Calculated properties

When the recoil ejection of Br from the surface of clean Si(100)-p(2×2) buckled-dimer surface after addition of 6.8 Br atoms per nm² (outward normal impulse on an outermost bromine atom bound to 1 surface silicon atom, recoil energy 4.868 eV, one trajectory in a 1.18 nm² simulation cell at 0 K) is calculated with r²SCAN molecular dynamics, the restoring force F acting on the recoiling Br atom at 16.15 fs is 2.32 eV/Å, the restoring force F acting on the recoiling Br atom at 34.85 fs is 2.22 eV/Å, the restoring force F acting on the recoiling Br atom at 53.53 fs is 1.98 eV/Å, the restoring force F acting on the recoiling Br atom at 81.35 fs is 1.40 eV/Å and the restoring force F acting on the recoiling Br atom at 121.1 fs is 0.35 eV/Å.